1. AlB2N3 (space group R32), pressure: 1 GPa: rVV10 hole effective mass (harmonic mean over directions) 0.930 mₑ
2. Mo3Ta2W2 (space group C2/m), (001) plane strained biaxially by -2.4%, remaining dimensions unchanged: DFT (r2SCAN) mean density of states in a window of roughly ±0.2 eV centred on E_F 0.417 states/eV per atom, energy difference ΔE with respect to the unstrained lattice 38.14 meV per atom, mean in-plane normal stress in the tension-positive convention -16.14 GPa
3. CaF2-type NiSi2, (001) plane strained biaxially by +3%, remaining dimensions unchanged: WC mean density of states in a window of roughly ±0.2 eV centred on E_F 0.322 states/eV per atom, average electron speed at the Fermi level 6.965 10⁵ m/s
4. B4In3N7 (space group Cm), pressure: 2 GPa: r2SCAN+rVV10 cell volume per atom 11.5 Å3/atom
5. S2Sc2Se2Zn (space group Cmm2): DFT (PBE) cell volume per atom 26.7 Å3/atom
6. O6Sr2TiZr (space group I4/m), ε_[001] = +0.5%, uniaxial: DFT (r2SCAN) energy difference ΔE with respect to the unstrained lattice 0.281 meV per atom, tension-positive uniaxial stress 1.397 GPa
7. GeS4Sb2, 2D slab: r2SCAN+rVV10 (remark: doubtful) ionization potential (IP) 5.13 eV
8. As6B5Ga (space group Pmm2), ε_[001] = -3%, uniaxial: MACE-MPA-0 (machine-learned potential) cell volume per atom 14.9 Å3/atom
9. Mo2NbReS8, 2D slab, isotropic in-plane strain of +2%: RPBE ionization potential (IP) 5.43 eV
10. ReMo3Se8 (space group Imm2): GFN1-xTB (tight binding) (remark: doubtful: it relaxed to a cell whose proportions differ from the given one's by over 8%) calculated electronic band gap 0.00 eV
11. Sn3S4Se2, sheet: DFT (PBEsol) electron affinity (EA) 5.21 eV
12. wurtzite SZn, B4-type starting model: hybrid DFT (HSE06) calculated electronic band gap 3.46 eV; vs experiment: band gap 3.91 eV (2H, 2 K, gap at Gamma)
13. AlCu2GaS4 (space group I-4): DFT (LDA) effective mass of electrons 0.15 mₑ
14. AgGaCl4 (space group C2/m): MACE-MPA-0+D3(BJ) (machine-learned potential) (remark: without LO-TO splitting) highest Γ-point phonon frequency 288 cm^-1
15. Co2PdPt (space group Cmmm): EAM (force field) compression modulus 223 GPa
16. HfN6Ti4Zr (space group C2/m): revPBE mean density of states in a window of roughly ±0.4 eV centred on E_F 0.405 states/eV per atom
17. Al3In2N8Sc3 (space group Cm): DFT (PBE) cell volume per atom 10.9 Å3/atom
18. GeHg2SnO5 (space group P3m1): r2SCAN+D3(BJ) lattice parameter a 3.054 Å, unit-cell parameter c 16.17 Å, ρ_calc 8.550 g/cc, ⟨d_NN⟩ 2.148 Å
19. Se3TeW2, 2D slab, isotropic in-plane strain of +0.8%: WC effective mass of electrons 0.35 mₑ
20. Al2O6SrTi (space group R32), pressure: 1.5 GPa: DFT (PBEsol) (remark: doubtful) effective mass of electrons 1.60 mₑ
21. AlAsIn2N2 (space group Imm2): DFT (PBEsol) calculated electronic band gap 0.00 eV
22. GaIn2SeTe2 (space group Immm), ε_[010] = -3%, uniaxial: DFT (PBEsol) mean density of states in a window of roughly ±0.2 eV centred on E_F 0.411 states/eV per atom, energy difference ΔE with respect to the unstrained lattice 7.671 meV per atom, tension-positive uniaxial stress -3.142 GPa
23. BiSeBr (space group Pnma), on the lattice of BiSBr: PBEsol+D3 hole effective mass (harmonic mean over directions) 0.543 mₑ
24. BiO6Pb2V (space group P4/mmm), pressure: 6 GPa: DFT (PBEsol) (remark: not the ground state) volume strain ε_V -4.410 %